First-principles data

HSE06 run on α-Al2O3 (R-3c), Ga on Al's site next to interstitial O, in its lowest form at each charge (remark: not checked against measurements) finished: defect level E(0/-2) − Ev, hydrostatic strain with ΔV/V₀ = -1.5% = 4.220 eV, defect level E(0/-2) − Ev, hydrostatic strain with ΔV/V₀ = +1.5% = 4.141 eV, thermodynamic transition level ε(0/-2) relative to the valence band maximum under -2% biaxial strain in the (001) plane = 4.244 eV, thermodynamic transition level ε(0/-2) relative to the valence band maximum under +2% biaxial strain in the (001) plane = 3.919 eV, thermodynamic transition level (0/-2) relative to the valence band maximum, uniaxial stress along [100] giving -1% strain, energetically preferred orientation = 4.200 eV, thermodynamic transition level (0/-2) relative to the valence band maximum, uniaxial stress along [100] giving +1% strain, energetically preferred orientation = 4.145 eV